DFT results

- magnesium oxide (MgO) (Fm-3m), interstitial phosphorus atom (P_i), 1×10²⁰ cm⁻³ of defects in the -1 charge state, neglecting phonon-carrier scattering: HSE06 (partly with r2SCAN force constants) + T-matrix and Boltzmann transport (remark: the same calculation in r2SCAN missed its lab check on dopants that give free carriers; the defect's scattering is probably a little low) mean phonon-defect scattering rate τ⁻¹ at a frequency of 2 THz 16 ns⁻¹, mean phonon-defect scattering rate τ⁻¹ at a frequency of 3 THz 130 ns⁻¹, mean phonon-defect scattering rate τ⁻¹ at a frequency of 4 THz 430 ns⁻¹, mean phonon-defect scattering rate τ⁻¹ at a frequency of 6 THz 420 ns⁻¹, mean phonon-defect scattering rate τ⁻¹ at a frequency of 8 THz 240 ns⁻¹, mean phonon-defect scattering rate τ⁻¹ at a frequency of 12 THz 320 ns⁻¹
- wurtzite zinc oxide (P63mc), rhodium atom occupying a zinc lattice site (Rh_Zn), charge state 0, 3 unpaired spins, defect concentration 1e20 cm⁻³: r2SCAN + T-matrix and Boltzmann transport (remark: this method missed its lab check; leaves out scattering by the defect's spin or reorientation; the longest shear waves are probably too slow) mean phonon-defect scattering rate τ⁻¹ at a frequency of 0.5 THz 0.063 ns⁻¹, mean phonon-defect scattering rate τ⁻¹ at a frequency of 1 THz 1.3 ns⁻¹
- rutile germania (P42/mnm), tungsten atom occupying a germanium lattice site (W_Ge), net charge +1, 1 unpaired e⁻, 1E20 defects/cc, free-carrier scattering omitted: HSE06 (partly with r2SCAN force constants) + T-matrix and Boltzmann transport (remark: the same calculation in r2SCAN missed its lab check on dopants that give free carriers; the defect's scattering is probably a little low; leaves out scattering by the defect's spin or reorientation) mean phonon-defect scattering rate τ⁻¹ at a frequency of 1.5 THz 0.60 ns⁻¹, mean phonon-defect scattering rate τ⁻¹ at a frequency of 2 THz 2.3 ns⁻¹, mean phonon-defect scattering rate τ⁻¹ at a frequency of 3 THz 33 ns⁻¹, mean phonon-defect scattering rate τ⁻¹ at a frequency of 4 THz 150 ns⁻¹, mean phonon-defect scattering rate τ⁻¹ at a frequency of 6 THz 56 ns⁻¹, mean phonon-defect scattering rate τ⁻¹ at a frequency of 8 THz 41 ns⁻¹
- alpha-gallium(III) oxide (R-3c), interstitial silicon atom (Si_i), 1×10²⁰ cm⁻³ of defects in the +4 charge state, neglecting phonon-carrier scattering: PBEsol (partly with r2SCAN force constants) + T-matrix and Boltzmann transport (remark: the same calculation in r2SCAN missed its lab check on dopants that give free carriers; the defect's scattering is probably a little low) mean phonon-defect scattering rate τ⁻¹ at a frequency of 1.5 THz 16 ns⁻¹, mean phonon-defect scattering rate τ⁻¹ at a frequency of 2 THz 53 ns⁻¹, mean phonon-defect scattering rate τ⁻¹ at a frequency of 3 THz 310 ns⁻¹, mean phonon-defect scattering rate τ⁻¹ at a frequency of 4 THz 170 ns⁻¹, mean phonon-defect scattering rate τ⁻¹ at a frequency of 6 THz 210 ns⁻¹, mean phonon-defect scattering rate τ⁻¹ at a frequency of 8 THz 250 ns⁻¹
- zinc telluride (ZnTe) (F-43m), tin atom occupying a zinc lattice site (Sn_Zn), 1×10²⁰ cm⁻³ neutral defects, tin relaxed off-site into a vacancy–interstitial-like configuration: PBEsol (partly with r2SCAN force constants) + T-matrix and Boltzmann transport (remark: the same calculation in r2SCAN missed its lab check) mean phonon-defect scattering rate τ⁻¹ at a frequency of 0.5 THz 0.46 ns⁻¹, mean phonon-defect scattering rate τ⁻¹ at a frequency of 1 THz 29 ns⁻¹, mean phonon-defect scattering rate τ⁻¹ at a frequency of 1.5 THz 73 ns⁻¹, mean phonon-defect scattering rate τ⁻¹ at a frequency of 2 THz 67 ns⁻¹
- boron nitride (BN) (F-43m), interstitial iron atom (Fe_i), net charge -1, 1 unpaired e⁻, 1E20 defects/cc, free-carrier scattering omitted: r2SCAN + T-matrix and Boltzmann transport (remark: this method missed its lab check on dopants that give free carriers; the defect's scattering is probably a little low; leaves out scattering by the defect's spin or reorientation) mean phonon-defect scattering rate τ⁻¹ at a frequency of 3 THz 3.1 ns⁻¹, mean phonon-defect scattering rate τ⁻¹ at a frequency of 4 THz 390 ns⁻¹, mean phonon-defect scattering rate τ⁻¹ at a frequency of 6 THz 40 ns⁻¹, mean phonon-defect scattering rate τ⁻¹ at a frequency of 8 THz 280 ns⁻¹, mean phonon-defect scattering rate τ⁻¹ at a frequency of 12 THz 260 ns⁻¹, mean phonon-defect scattering rate τ⁻¹ at a frequency of 16 THz 220 ns⁻¹
- w-indium nitride, titanium atom occupying an indium lattice site (Ti_In), 1×10²⁰ cm⁻³ of defects in the +1 charge state, neglecting phonon-carrier scattering: PBEsol (partly with r2SCAN force constants) + T-matrix and Boltzmann transport (remark: the same calculation in r2SCAN missed its lab check on dopants that give free carriers; the defect's scattering is probably a little low; from a small supercell, whose images affect the defect strongly; the host's gap nearly or wholly closes in this functional) mean phonon-defect scattering rate τ⁻¹ at a frequency of 0.5 THz 0.011 ns⁻¹, mean phonon-defect scattering rate τ⁻¹ at a frequency of 1 THz 0.19 ns⁻¹, mean phonon-defect scattering rate τ⁻¹ at a frequency of 1.5 THz 1.1 ns⁻¹, mean phonon-defect scattering rate τ⁻¹ at a frequency of 2 THz 4.3 ns⁻¹, mean phonon-defect scattering rate τ⁻¹ at a frequency of 3 THz 31 ns⁻¹, mean phonon-defect scattering rate τ⁻¹ at a frequency of 4 THz 58 ns⁻¹